## Ba1 Mg2 O3 (space group Immm), (100) in-plane biaxial strain of +1.6%
PET-OMat-S (machine-learned potential) results
energy relative to the unstrained structure: 3.321 meV per atom
avg. in-plane stress (+ = tension): 2.364 GPa

## Hf1 S3 Te1 Zr1 (space group Cm), (100) in-plane biaxial strain of +1.5%
r2SCAN+D3(BJ) results
energy relative to the unstrained structure: 4.805 meV per atom
avg. in-plane stress (+ = tension): 2.012 GPa